{"formula": "CdZnTe₂", "sg": "P4̄m2", "case": "-1% [100] uniaxial strain", "xc": "MACE-MPA-0 (machine-learned potential)", "lowest optical phonon at the zone centre (negative if imaginary) [cm⁻¹]": 39.39}